{"formula": "orthorhombic InPtRhSb", "sg": "No. 51", "xc": "r2SCAN+rVV10", "net spin moment [μ_B/atom]": 0.0}
{"formula": "Mn2GaSi", "sg": "Cmcm", "xc": "r²SCAN", "remark": "the magnetic order is undecided", "net spin moment [μ_B/atom]": 1.4}
{"formula": "orthorhombic IrO₃F", "sg": "No. 71", "xc": "r2SCAN+rVV10", "net spin moment [μ_B/atom]": 0.0}
{"formula": "rhombohedral Y₇B", "sg": "No. 166", "xc": "r²SCAN", "net spin moment [μ_B/atom]": 0.1}
{"formula": "triclinic IrN₂O₇", "sg": "No. 1", "xc": "r2SCAN+rVV10", "remark": "the magnetic order is undecided", "net spin moment [μ_B/atom]": 0.1}
{"formula": "monoclinic Fe₆O₁₁H₄", "sg": "No. 5", "xc": "r2SCAN+U+rVV10", "net spin moment [μ_B/atom]": 0.0}
{"formula": "monoclinic ordered In₀.₅Al₀.₅Bi", "sg": "No. 10", "xc": "r2SCAN+rVV10", "net spin moment [μ_B/atom]": 0.0}
{"formula": "Zn5N3", "sg": "P-3m1", "xc": "r²SCAN", "net spin moment [μ_B/atom]": 0.0}
{"formula": "monoclinic HfSc₂MnSe₆", "sg": "No. 13", "xc": "r2SCAN+rVV10", "net spin moment [μ_B/atom]": 0.0}
{"formula": "rhombohedral Re₂W₃B₄C₃", "sg": "No. 160", "xc": "r²SCAN", "net spin moment [μ_B/atom]": 0.0}
{"formula": "CoGaTaS5", "sg": "P-3m1", "xc": "r2SCAN+rVV10", "remark": "the magnetic order is undecided", "net spin moment [μ_B/atom]": 0.2}
{"formula": "α-bismuth tetratitanate", "xc": "r2SCAN+U+rVV10", "net spin moment [μ_B/atom]": 0.0}
{"formula": "Sb2SiTe5", "sg": "R-3m", "xc": "r2SCAN+rVV10", "net spin moment [μ_B/atom]": 0.0}
{"formula": "tetragonal SnSF₂", "sg": "No. 82", "xc": "r2SCAN+rVV10", "net spin moment [μ_B/atom]": 0.0}
{"formula": "V4O9(OH)", "sg": "Aem2", "xc": "HSE06", "net spin moment [μ_B/atom]": 0.0}
{"formula": "YMo2N5", "sg": "C2", "xc": "r2SCAN+rVV10", "net spin moment [μ_B/atom]": 0.0}
{"formula": "HfMo2Mn", "sg": "P1", "xc": "r²SCAN", "net spin moment [μ_B/atom]": 0.1}
{"formula": "RhSbTeO6", "sg": "P-1", "xc": "r2SCAN+rVV10", "net spin moment [μ_B/atom]": 0.0}
{"formula": "orthorhombic TaMgO₃", "sg": "No. 61", "xc": "r²SCAN", "net spin moment [μ_B/atom]": 0.0}
{"formula": "hexagonal Be₃Ba₂Cs₃F₁₃", "sg": "No. 176", "xc": "r²SCAN", "net spin moment [μ_B/atom]": 0.0}
{"formula": "orthorhombic Ag₄Ca₃Si₃", "sg": "No. 38", "xc": "r²SCAN", "net spin moment [μ_B/atom]": 0.0}
{"formula": "trigonal manganous ferrite", "sg": "No. 156", "xc": "r2SCAN+U+rVV10", "net spin moment [μ_B/atom]": 0.0, "experimental value": "MnFe2O4 (spinel, Fd-3m): saturation moment per atom = 0.714 μB (0 K)"}
{"formula": "monoclinic CrPoBr", "sg": "No. 11", "xc": "r2SCAN+rVV10", "net spin moment [μ_B/atom]": 0.0}
{"formula": "GeSe2S", "sg": "P-1", "xc": "r²SCAN", "net spin moment [μ_B/atom]": 0.0}